Relaxed structures from a DFT study of interstitial H near the interface of Al2SiO5 on GaN(0001)

They can include metastable forms and reference structures, such as a clean host or a free molecule. Learned potentials proposed many of the starting structures, and made any amorphous part.

A periodic cell (Al30Ga75H5N75O76Si15, charge +1), relaxed in r2SCAN:
276
Lattice="11.4785 0 0 -0.4415 11.47 0 0.5053 -0.5656 23.5528" pbc="T T T"
N 3.563 0.904 0.039
N 7.208 8.577 0.047
N 0.975 10.119 0.046
N 0.44 1.648 0.079
N 2.659 3.948 0.09
N 8.034 5.535 0.105
N 10.26 7.827 0.074
N 9.358 10.849 0.089
Ga 8.433 0.694 0.523
Ga 5.361 1.468 0.509
Ga 7.534 3.717 0.576
Ga 4.469 4.5 0.599
Ga 1.378 5.279 0.631
Ga 9.847 5.982 0.62
Ga 6.662 6.806 0.644
Ga 3.606 7.507 0.551
Ga 5.825 9.807 0.575
Ga 2.795 10.537 0.605
Ga 2.221 2.175 0.703
Ga 10.655 2.993 0.657
Ga 0.567 8.311 0.665
Ga 8.909 9.058 0.733
Ga -0.354 11.358 0.732
N 8.457 0.669 2.497
N 5.385 1.429 2.486
N 7.579 3.726 2.533
N 3.602 7.546 2.541
N 5.833 9.865 2.535
N 2.279 2.178 2.624
N 10.674 2.968 2.601
N 4.492 4.486 2.563
N 1.409 5.282 2.584
N 9.811 6.025 2.576
N 6.704 6.797 2.596
N 0.55 8.32 2.595
N 8.932 9.084 2.646
N 2.746 10.603 2.563
N -0.358 11.363 2.646
Ga 6.702 0.17 3.182
Ga 3.633 0.911 3.204
Ga 8.896 2.453 3.184
Ga 5.816 3.214 3.174
Ga 2.732 3.986 3.203
Ga 11.128 4.755 3.224
Ga 8.032 5.514 3.191
Ga 4.93 6.275 3.187
Ga 1.87 7.048 3.24
Ga 10.262 7.802 3.238
Ga 7.143 8.58 3.218
Ga 4.067 9.325 3.186
Ga 0.994 10.101 3.246
Ga 9.34 10.88 3.237
Ga 0.514 1.688 3.257
N 6.721 0.173 5.143
N 8.923 2.455 5.14
N 5.832 3.224 5.131
N 8.048 5.519 5.148
N 4.944 6.285 5.143
N 4.072 9.345 5.149
N 3.632 0.924 5.162
N 0.536 1.687 5.202
N 2.74 3.983 5.161
N 11.142 4.753 5.169
N 1.868 7.057 5.186
N 10.269 7.823 5.185
N 7.157 8.588 5.169
N 0.99 10.115 5.194
N 9.366 10.882 5.182
Ga 11.575 -0.096 5.838
Ga 8.486 0.682 5.801
Ga 5.394 1.448 5.781
Ga 2.311 2.202 5.812
Ga 10.687 2.97 5.793
Ga 7.6 3.73 5.768
Ga 4.509 4.503 5.774
Ga 1.431 5.267 5.799
Ga 9.819 6.032 5.783
Ga 6.71 6.794 5.772
Ga 3.642 7.564 5.802
Ga 0.557 8.336 5.833
Ga 8.927 9.092 5.804
Ga 5.829 9.859 5.798
Ga 2.758 10.612 5.826
N 5.397 1.461 7.73
N 10.709 2.976 7.745
N 7.616 3.733 7.723
N 4.513 4.512 7.729
N 1.445 5.279 7.748
N 9.844 6.041 7.728
N 6.718 6.798 7.723
N 11.58 -0.096 7.807
N 8.514 0.684 7.754
N 2.315 2.202 7.784
N 3.655 7.57 7.751
N 0.582 8.36 7.79
N 8.944 9.094 7.76
N 5.835 9.867 7.756
N 2.762 10.617 7.795
Ga 6.733 0.195 8.344
Ga 8.065 5.534 8.307
Ga 3.656 0.927 8.406
Ga 0.535 1.698 8.398
Ga 8.949 2.473 8.377
Ga 5.838 3.249 8.352
Ga 2.76 4.005 8.384
Ga 11.163 4.759 8.357
Ga 4.957 6.287 8.39
Ga 1.902 7.06 8.394
Ga 10.29 7.826 8.369
Ga 7.169 8.58 8.365
Ga 4.081 9.331 8.44
Ga 9.366 10.865 8.436
Ga 1.006 10.141 8.476
N 8.097 5.553 10.236
N 6.744 0.229 10.271
N 8.972 2.494 10.344
N 5.841 3.272 10.302
N 11.187 4.757 10.312
N 4.962 6.274 10.349
N 1.921 7.062 10.335
N 10.339 7.821 10.312
N 7.169 8.575 10.309
N 3.671 0.932 10.38
N 0.527 1.701 10.37
N 2.755 4.01 10.357
N 4.088 9.312 10.409
N 9.344 10.857 10.428
N 1.011 10.183 10.501
Ga 7.621 3.801 10.85
Ga 9.855 6.046 10.846
Ga 5.443 1.474 10.922
Ga 2.312 2.21 10.879
Ga 6.742 6.783 10.883
Ga 0.613 8.335 10.949
Ga 5.873 9.89 10.898
Ga 8.472 0.715 10.962
Ga 10.722 3.013 10.984
Ga 4.522 4.52 10.994
Ga 1.449 5.306 10.951
Ga 8.936 9.016 11.015
Ga 11.523 -0.053 11.059
Ga 3.668 7.525 11.114
Ga 2.843 10.62 11.12
H 9.04 8.62 12.491
O 6.039 10.361 12.61
O 7.612 3.838 12.706
O 9.822 5.693 12.695
O 6.864 6.409 12.672
O 8.422 1.084 12.841
O 5.529 1.827 12.795
O 2.296 2.072 12.761
O 1.051 8.253 12.769
O 11.168 0.392 12.934
O 11.148 3.178 12.902
O 4.188 4.196 12.86
O 1.196 5.494 12.858
O 3.614 7.08 12.906
O 3.339 10.658 12.908
Al 7.19 2.264 13.412
Al 0.669 1.817 13.544
Al 3.941 2.286 13.525
Al 11.16 4.859 13.496
Al 8.226 5.444 13.49
Al 2.16 6.708 13.759
Al 9.582 0.169 13.873
O 8.192 10.098 13.997
Si 6.506 10.082 14.085
Si 0.62 8.893 14.196
Al 6.398 7.07 14.266
Si 4.32 4.812 14.384
Si 2.923 10.897 14.421
O 10.557 8.956 14.473
O 1.393 10.288 14.484
O 8.174 7.058 14.595
O 5.97 8.666 14.623
O 3.572 1.018 14.765
O 5.57 5.656 14.846
Al 8.897 8.643 14.826
O 8.789 4.52 14.88
O 4.244 3.281 15.038
O 7.292 2.348 15.093
O 2.949 5.467 15.073
O 1.216 7.597 15.08
O 6.556 -0.297 15.177
O 0.908 1.865 15.229
O 11.213 5.31 15.273
O 9.894 0.671 15.479
O 3.597 10.335 15.86
Si 9.777 4.822 16.046
Al 3.884 2.157 16.419
Al 0.134 6.806 16.41
O 8.624 9.211 16.406
Al 1.067 0.926 16.618
Si 6.81 2.4 16.573
Al 5.258 11.007 16.663
O 5.467 1.431 16.802
O 10.072 3.485 16.924
Al 2.85 5.136 16.916
O 0.796 10.678 16.938
Al 9.482 1.072 17.049
O 9.695 6.169 16.981
O 6.604 3.838 17.211
O 2.737 1.075 17.285
O 11.182 8.218 17.337
O 1.568 3.603 17.369
O 1.496 6.228 17.381
Al 2.683 10.695 17.415
O 7.855 1.56 17.568
O 3.948 3.756 17.56
O 3.895 6.566 17.642
O 6.705 6.761 17.708
Si 8.142 9.611 17.834
O 6.539 10.064 17.764
O 11.235 1.379 17.952
H 2.239 3.223 17.965
Al 11.438 3.235 17.955
Si 0.424 9.455 17.967
O 9.386 -0.381 18.249
Al 8.409 6.704 18.226
O 2.056 9.083 18.171
O 4.243 10.813 18.225
Al 2.445 7.352 18.445
Al 5.481 3.984 18.537
Si 5.32 6.843 18.501
O 8.447 8.39 18.839
O 4.923 8.256 19.218
Al 5.434 10.009 19.23
O 11.261 10.16 19.235
Al 10.725 0.071 19.342
O 8.726 5.32 19.315
Al 7.492 1.696 19.43
O 11.211 4.121 19.421
O 9.092 2.563 19.545
O 5.316 5.502 19.484
O 6.115 2.741 19.604
Si 9.604 4.119 19.828
O 7.108 0.017 19.96
O 2.05 6.945 20.024
O 10.623 0.875 20.945
O 5.345 9.964 21.076
O 1.704 -0.384 21.308
O 1.36 2.539 21.291
O 2.291 4.693 21.273
O 9.372 7.255 21.31
O 6.328 7.443 21.32
O 8.031 9.8 21.347
O 7.578 1.918 21.365
O 4.549 2.565 21.422
O 9.957 3.836 21.436
O 2.902 9.035 21.353
Si 6.171 2.889 21.549
Al 0.393 4.215 21.522
O 6.639 4.426 21.471
Al 5.625 5.833 21.519
O 0.292 6.026 21.481
Si 2.366 6.323 21.48
O 4.013 6.647 21.483
O 0.204 8.637 21.461
Si 6.747 10.751 21.488
Al 9.354 2.116 21.592
Al 4.567 8.403 21.564
Al 7.904 8.081 21.705
Al 0.791 0.972 21.79
Al 2.994 3.18 21.805
Si 1.495 9.579 21.826
Si 10.855 7.303 21.876
H 4.018 0.345 22.571
H 8.513 4.976 22.639
H 9.865 10.205 22.624
N 7.156 -0.376 23.255
N 6.272 2.672 23.434
N 2.29 6.5 23.366
N 9.421 1.903 23.465
N 11.66 4.151 23.497
N 5.445 5.693 23.529
N 4.603 8.711 23.503

A periodic cell (Al30Ga75H5N75O76Si15, net moment 1 μB), relaxed in r2SCAN:
276
Lattice="11.4785 0 0 -0.4415 11.47 0 0.5053 -0.5656 23.5528" pbc="T T T"
N 3.588 0.921 0.033
N 7.238 8.602 0.043
N 0.997 10.133 0.044
N 0.467 1.658 0.071
N 2.696 3.962 0.094
N 8.075 5.551 0.081
N 10.284 7.846 0.069
N 9.383 10.869 0.08
Ga 8.459 0.722 0.5
Ga 5.385 1.491 0.499
Ga 3.639 7.53 0.54
Ga 7.572 3.731 0.551
Ga 4.509 4.513 0.586
Ga 1.418 5.294 0.637
Ga 9.875 6.004 0.618
Ga 6.695 6.824 0.626
Ga 5.849 9.829 0.564
Ga 2.821 10.551 0.595
Ga 2.244 2.188 0.695
Ga 10.686 3.002 0.653
Ga 0.588 8.328 0.661
Ga 8.935 9.078 0.726
Ga -0.33 11.373 0.725
N 8.474 0.684 2.482
N 5.399 1.442 2.481
N 7.601 3.737 2.518
N 3.619 7.557 2.537
N 5.85 9.876 2.53
N 2.295 2.188 2.619
N 10.692 2.976 2.599
N 4.513 4.495 2.557
N 1.43 5.291 2.588
N 9.828 6.036 2.575
N 6.725 6.806 2.584
N 0.566 8.329 2.594
N 8.949 9.096 2.642
N 2.761 10.613 2.558
N -0.342 11.373 2.642
Ga 6.718 0.183 3.171
Ga 3.648 0.92 3.199
Ga 8.912 2.464 3.177
Ga 5.836 3.225 3.165
Ga 2.754 3.993 3.199
Ga 11.145 4.764 3.22
Ga 8.048 5.522 3.185
Ga 4.949 6.285 3.175
Ga 1.888 7.058 3.238
Ga 10.277 7.813 3.236
Ga 7.159 8.589 3.208
Ga 4.083 9.336 3.18
Ga 1.008 10.11 3.241
Ga 9.353 10.893 3.229
Ga 0.531 1.696 3.254
N 6.726 0.178 5.134
N 8.928 2.459 5.134
N 5.839 3.226 5.125
N 8.053 5.521 5.143
N 4.952 6.286 5.135
N 4.077 9.346 5.145
N 3.636 0.926 5.158
N 0.543 1.691 5.2
N 2.748 3.985 5.158
N 11.149 4.755 5.165
N 1.874 7.058 5.183
N 10.274 7.825 5.182
N 7.162 8.589 5.161
N 0.994 10.117 5.189
N 9.37 10.886 5.175
Ga 11.579 -0.095 5.834
Ga 8.488 0.686 5.796
Ga 5.398 1.451 5.78
Ga 2.317 2.204 5.814
Ga 10.692 2.973 5.791
Ga 7.603 3.733 5.769
Ga 4.516 4.506 5.774
Ga 1.437 5.267 5.799
Ga 9.822 6.033 5.781
Ga 6.714 6.796 5.771
Ga 3.649 7.564 5.799
Ga 0.561 8.337 5.832
Ga 8.93 9.095 5.799
Ga 5.835 9.862 5.791
Ga 2.762 10.614 5.822
N 8.503 0.683 7.747
N 5.388 1.458 7.728
N 10.702 2.973 7.742
N 7.607 3.729 7.723
N 4.509 4.507 7.727
N 1.441 5.271 7.747
N 9.837 6.034 7.724
N 6.71 6.793 7.722
N 3.651 7.559 7.746
N 5.832 9.864 7.745
N 11.572 -0.101 7.8
N 2.311 2.199 7.784
N 0.574 8.353 7.786
N 8.937 9.089 7.753
N 2.754 10.61 7.788
Ga 6.722 0.192 8.346
Ga 8.057 5.53 8.312
Ga 3.647 0.917 8.412
Ga 0.528 1.692 8.397
Ga 8.941 2.47 8.378
Ga 5.828 3.244 8.363
Ga 2.758 4.001 8.394
Ga 11.158 4.755 8.362
Ga 4.951 6.277 8.403
Ga 1.896 7.053 8.395
Ga 10.28 7.819 8.37
Ga 7.16 8.575 8.365
Ga 4.076 9.323 8.43
Ga 9.354 10.862 8.429
Ga 0.997 10.133 8.476
N 8.081 5.543 10.239
N 6.718 0.221 10.27
N 8.954 2.485 10.34
N 5.821 3.261 10.311
N 11.174 4.75 10.314
N 1.904 7.049 10.329
N 10.314 7.808 10.308
N 7.15 8.563 10.305
N 3.646 0.91 10.382
N 0.509 1.687 10.362
N 2.747 4.001 10.364
N 4.946 6.256 10.362
N 4.077 9.294 10.383
N 9.315 10.85 10.409
N 0.986 10.165 10.493
Ga 5.411 1.461 10.937
Ga 2.294 2.2 10.885
Ga 7.604 3.79 10.857
Ga 9.838 6.035 10.861
Ga 6.725 6.773 10.895
Ga 5.851 9.878 10.899
Ga 8.445 0.708 10.966
Ga 10.705 3.001 10.981
Ga 4.507 4.504 11.044
Ga 1.44 5.295 10.965
Ga 0.589 8.317 10.952
Ga 8.915 9.012 11.013
Ga 11.492 -0.071 11.052
Ga 3.648 7.519 11.117
Ga 2.823 10.587 11.118
H 9.024 8.647 12.492
O 6.023 10.341 12.608
O 2.244 2.084 12.748
O 7.581 3.828 12.707
O 9.801 5.671 12.708
O 6.853 6.405 12.683
O 8.356 1.08 12.836
O 5.465 1.813 12.797
O 0.97 8.179 12.764
O 11.093 0.367 12.904
O 11.11 3.154 12.888
O 4.169 4.162 12.912
O 1.194 5.452 12.867
O 3.579 7.076 12.897
O 3.316 10.439 12.885
Al 7.12 2.257 13.412
Al 0.624 1.772 13.511
Al 11.148 4.829 13.496
Al 8.202 5.423 13.516
Al 3.877 2.239 13.598
Al 2.159 6.66 13.793
Al 9.514 0.18 13.889
O 8.149 10.09 14.018
Si 6.461 10.077 14.098
Si 0.562 8.825 14.192
Al 6.364 7.043 14.287
Si 4.289 4.766 14.444
O 1.343 10.213 14.443
Si 2.884 10.798 14.38
O 10.503 8.892 14.482
O 8.139 7.031 14.626
O 5.951 8.649 14.63
O 3.482 0.896 14.65
O 5.573 5.596 14.848
O 8.774 4.468 14.887
Al 8.845 8.631 14.857
O 7.122 2.404 15.083
O 4.104 3.251 15.129
O 2.961 5.514 15.097
O 1.166 7.545 15.09
O 6.483 -0.279 15.158
O 0.797 1.711 15.181
O 11.206 5.248 15.272
O 9.732 0.755 15.469
O 3.562 10.272 15.841
Si 9.782 4.746 16.043
Al 0.105 6.753 16.44
O 8.63 9.228 16.429
Al 5.623 -0.381 16.649
Al 1.062 0.821 16.572
Si 6.686 2.44 16.578
Al 3.652 2.386 16.724
O 5.322 1.516 16.84
O 10.13 3.362 16.875
O 1.755 3.532 16.928
O 0.764 10.575 16.881
Al 9.51 1.395 17.007
Al 2.785 5.05 16.957
O 9.704 6.104 16.969
O 6.606 3.893 17.223
O 2.697 0.977 17.282
O 1.47 6.184 17.424
O 11.159 8.148 17.407
Al 2.661 10.633 17.387
O 7.79 1.614 17.528
O 4.003 3.875 17.738
O 3.896 6.608 17.687
O 6.711 6.785 17.726
Al 0.266 3.237 17.758
Si 8.148 9.702 17.84
O 6.532 10.13 17.757
O 11.305 1.38 17.884
Si 0.395 9.421 17.978
O 9.363 -0.285 18.246
Al 8.43 6.737 18.227
O 2.031 9.055 18.194
O 4.212 10.808 18.214
Si 5.323 6.897 18.519
Al 2.42 7.325 18.451
Al 5.554 4.075 18.594
O 8.437 8.444 18.833
H 1.928 2.595 19.071
O 11.301 4.136 19.182
Al 5.442 10.062 19.217
O 11.25 10.191 19.218
Al 10.748 0.141 19.258
O 8.802 5.315 19.283
O 4.964 8.302 19.273
Al 7.54 1.722 19.386
O 9.161 2.549 19.458
O 5.38 5.581 19.546
O 6.195 2.808 19.637
Si 9.743 4.1 19.676
O 7.091 0.073 19.962
O 2.068 6.958 20.053
O 10.679 0.897 20.908
O 5.351 10.017 21.082
O 1.747 -0.372 21.307
O 7.66 1.963 21.346
O 1.402 2.567 21.344
O 10.108 3.819 21.305
O 2.325 4.719 21.308
O 9.391 7.295 21.303
O 6.355 7.489 21.344
O 8.043 9.851 21.344
O 4.604 2.606 21.418
O 2.929 9.041 21.362
Al 9.431 2.14 21.54
Si 6.237 2.925 21.514
O 6.695 4.468 21.498
Al 5.669 5.867 21.504
O 0.288 6.026 21.479
Si 2.417 6.348 21.497
O 4.051 6.673 21.503
Al 4.608 8.43 21.529
O 0.232 8.648 21.457
Si 6.756 10.798 21.478
Al 0.451 4.234 21.579
Al 7.931 8.133 21.692
Al 0.822 0.981 21.771
Al 3.047 3.203 21.803
Si 1.522 9.59 21.82
Si 10.875 7.316 21.865
H 4.042 0.356 22.565
H 8.545 4.999 22.613
H 9.893 10.224 22.614
N 7.179 -0.346 23.254
N 9.467 1.93 23.435
N 6.314 2.687 23.421
N 2.316 6.518 23.374
N 11.691 4.169 23.521
N 5.476 5.712 23.53
N 4.631 8.733 23.496

A periodic cell (Al30Ga75H5N75O76Si15, charge +1), relaxed in r2SCAN:
276
Lattice="11.4785 0 0 -0.4415 11.47 0 0.5053 -0.5656 23.5528" pbc="T T T"
N 3.616 0.894 0.037
N 8.985 2.423 0.007
N 2.744 3.933 0.043
N 10.303 7.789 0.036
N 1.016 10.092 0.029
N 0.511 1.623 0.057
N 8.103 5.508 0.06
N 7.277 8.595 0.066
N 9.412 10.835 0.106
Ga 5.405 1.474 0.513
Ga 4.548 4.497 0.549
Ga 3.677 7.509 0.538
Ga 8.47 0.647 0.578
Ga 7.598 3.702 0.577
Ga 1.454 5.253 0.6
Ga 9.908 5.961 0.601
Ga 6.739 6.81 0.621
Ga 0.604 8.287 0.626
Ga 5.864 9.8 0.579
Ga 2.833 10.525 0.595
Ga 2.281 2.171 0.68
Ga 10.737 2.952 0.684
Ga 8.984 9.037 0.732
Ga -0.297 11.342 0.725
N 8.489 0.65 2.537
N 5.417 1.431 2.493
N 7.617 3.719 2.535
N 4.536 4.48 2.531
N 3.638 7.536 2.528
N 5.863 9.857 2.546
N 2.315 2.176 2.611
N 10.719 2.95 2.621
N 1.45 5.271 2.561
N 9.849 6.009 2.566
N 6.749 6.788 2.581
N 0.583 8.303 2.572
N 2.775 10.597 2.561
N -0.32 11.354 2.646
N 8.978 9.072 2.652
Ga 6.725 0.163 3.194
Ga 3.66 0.906 3.2
Ga 8.932 2.444 3.191
Ga 5.849 3.214 3.173
Ga 2.775 3.98 3.186
Ga 11.169 4.746 3.219
Ga 8.071 5.507 3.189
Ga 4.97 6.267 3.167
Ga 1.903 7.037 3.224
Ga 10.301 7.786 3.235
Ga 7.181 8.574 3.209
Ga 4.095 9.317 3.182
Ga 1.023 10.084 3.239
Ga 9.381 10.866 3.248
Ga 0.559 1.674 3.266
N 8.938 2.453 5.149
N 5.845 3.224 5.134
N 4.958 6.282 5.132
N 6.732 0.172 5.155
N 3.642 0.921 5.166
N 0.554 1.682 5.216
N 2.756 3.981 5.153
N 11.158 4.75 5.17
N 8.065 5.516 5.151
N 1.881 7.052 5.177
N 10.286 7.817 5.189
N 7.173 8.586 5.168
N 4.083 9.338 5.152
N 1.001 10.106 5.196
N 9.384 10.878 5.194
Ga 11.59 -0.103 5.848
Ga 8.498 0.679 5.806
Ga 5.403 1.448 5.785
Ga 2.325 2.204 5.819
Ga 10.7 2.969 5.798
Ga 7.612 3.729 5.773
Ga 4.519 4.505 5.773
Ga 1.445 5.265 5.797
Ga 9.833 6.03 5.79
Ga 6.72 6.792 5.765
Ga 3.651 7.557 5.801
Ga 0.571 8.328 5.84
Ga 8.941 9.088 5.806
Ga 5.84 9.855 5.797
Ga 2.767 10.607 5.824
N 5.39 1.463 7.737
N 7.607 3.734 7.732
N 4.5 4.516 7.731
N 1.435 5.283 7.749
N 9.836 6.05 7.743
N 6.705 6.799 7.718
N 11.572 -0.096 7.826
N 8.508 0.689 7.764
N 2.308 2.211 7.801
N 10.697 2.98 7.757
N 3.639 7.566 7.758
N 0.573 8.358 7.804
N 8.936 9.101 7.768
N 5.828 9.871 7.758
N 2.752 10.615 7.799
Ga 8.05 5.54 8.31
Ga 6.727 0.199 8.351
Ga 3.648 0.924 8.406
Ga 0.522 1.702 8.404
Ga 8.937 2.475 8.393
Ga 5.824 3.255 8.354
Ga 2.747 4.021 8.399
Ga 11.156 4.766 8.366
Ga 4.947 6.287 8.395
Ga 1.886 7.056 8.418
Ga 10.277 7.841 8.388
Ga 7.158 8.579 8.359
Ga 4.073 9.329 8.436
Ga 0.998 10.138 8.487
Ga 9.35 10.872 8.452
N 8.059 5.565 10.24
N 6.723 0.24 10.283
N 5.805 3.283 10.305
N 11.155 4.774 10.32
N 10.298 7.859 10.345
N 7.14 8.574 10.297
N 3.647 0.927 10.385
N 0.493 1.712 10.388
N 8.938 2.498 10.37
N 2.717 4.037 10.379
N 4.932 6.276 10.358
N 1.876 7.058 10.367
N 4.068 9.308 10.407
N 0.985 10.186 10.523
N 9.306 10.875 10.461
Ga 2.294 2.223 10.848
Ga 9.821 6.069 10.833
Ga 5.417 1.484 10.914
Ga 7.585 3.812 10.851
Ga 6.705 6.794 10.897
Ga 5.849 9.89 10.889
Ga 8.435 0.73 11.024
Ga 10.685 3.038 10.992
Ga 4.49 4.529 11.02
Ga 1.391 5.311 11.039
Ga 0.582 8.341 10.988
Ga 8.88 9.035 11.036
Ga 11.492 -0.048 11.062
Ga 3.633 7.523 11.12
Ga 2.823 10.611 11.125
H 8.86 8.705 12.547
O 6.184 10.342 12.582
O 2.269 2.11 12.719
O 7.541 3.87 12.706
O 9.751 5.794 12.667
O 6.812 6.454 12.697
O 5.49 1.819 12.788
O 1.014 8.254 12.819
O 8.392 1.15 12.94
O 11.093 3.208 12.92
O 4.161 4.17 12.893
O 3.549 7.05 12.899
O 3.33 10.503 12.913
O 11.125 0.418 12.966
O 1.05 5.505 12.957
Al 0.653 1.859 13.454
Al 3.922 2.31 13.508
Al 7.107 2.314 13.466
Al 8.173 5.455 13.464
Al 10.946 4.877 13.615
Al 2.097 6.722 13.783
Al 9.569 0.259 13.96
Si 6.462 10.142 14.115
Si 0.543 8.908 14.23
O 8.17 10.215 14.221
Al 6.298 7.035 14.321
Si 4.18 4.792 14.435
O 10.464 8.855 14.43
Si 2.872 10.835 14.398
O 1.292 10.335 14.474
O 3.465 0.968 14.644
O 9.109 4.444 14.647
O 6.021 8.687 14.627
O 8.099 6.976 14.666
O 5.497 5.575 14.838
Al 8.798 8.612 14.77
O 6.384 -0.185 15.086
O 7.025 2.596 15.123
O 3.867 3.271 15.083
O 2.893 5.579 15.116
O 1.222 7.679 15.148
O 1.022 1.757 15.152
O 11.162 5.413 15.459
O 10.082 0.761 15.58
O 3.549 10.289 15.82
Al 2.702 2.05 15.988
Si 9.696 4.784 16.09
Al 0.467 0.471 16.281
Al 0.308 6.794 16.44
O 8.501 8.898 16.498
Al 5.576 -0.218 16.636
Si 6.537 2.532 16.634
O 11.373 10.258 16.615
O 5.247 1.555 16.849
O 10.121 3.341 16.794
O 1.843 3.432 16.919
O 2.241 0.593 17.009
Al 2.852 5.057 17.014
O 9.19 5.943 17.047
Al 9.469 1.496 17.105
O 6.658 3.974 17.306
O 6.508 7.05 17.348
O 7.716 1.614 17.447
Al 2.658 10.566 17.388
O 1.513 6.135 17.488
Al 8.22 7.336 17.51
Al 0.284 3.134 17.641
O 11.006 7.882 17.558
O 6.45 10.275 17.627
O 11.292 1.347 17.817
O 3.855 6.778 17.765
Si 8.023 9.823 17.801
Si 0.09 9.345 17.906
O 4.022 4.279 18.026
O 1.8 9.085 18.018
O 9.325 -0.267 18.117
H 4.094 3.324 18.079
O 4.144 10.848 18.231
Si 5.338 7.019 18.446
Al 2.352 7.369 18.509
O 8.192 8.592 18.832
Al 6.765 4.397 19.003
O 11.282 3.974 19.081
Al 10.678 0.194 19.248
O 9.349 2.097 19.238
Al 5.42 10.141 19.222
O 11.122 10.178 19.189
Al 7.595 1.57 19.327
O 8.525 4.598 19.331
O 5.045 8.396 19.301
O 5.819 5.834 19.502
Si 9.78 3.698 19.63
O 6.379 2.771 19.655
O 7.098 -0.022 19.91
O 1.994 6.953 20.106
O 10.721 0.762 20.99
O 5.312 10.095 21.138
O 10.172 3.492 21.238
O 1.787 -0.449 21.271
O 7.762 1.836 21.334
O 1.473 2.504 21.279
O 2.332 4.697 21.299
O 9.362 7.319 21.26
O 4.663 2.514 21.37
O 6.677 4.434 21.4
O 11.553 5.86 21.395
O 4.126 6.636 21.39
O 6.36 7.582 21.436
O 0.259 8.555 21.444
O 2.95 8.97 21.352
O 8.067 9.906 21.384
Si 6.288 2.852 21.477
Al 5.76 5.92 21.484
Si 2.526 6.316 21.479
Al 4.654 8.449 21.52
Si 6.752 10.807 21.515
Al 0.469 4.147 21.573
Al 9.494 1.909 21.725
Al 3.109 3.165 21.736
Al 7.956 8.185 21.711
Al 0.901 0.92 21.752
Si 10.85 7.232 21.812
Si 1.535 9.517 21.803
H 4.084 0.328 22.568
H 8.576 4.953 22.591
H 9.909 10.215 22.638
N 7.194 -0.367 23.299
N 2.354 6.484 23.324
N 6.363 2.662 23.382
N 11.717 4.107 23.511
N 5.522 5.7 23.497
N 4.644 8.71 23.5
